First-principles data

Task: estimate the HSE06 result for ZnCrO5P (space group C2/c, no. 15).
Answer: calculated band gap 4.24 eV

Task: estimate the r²SCAN result for Sr3Ag3Al2 (space group Pnma).
Answer: calculated band gap 0.00 eV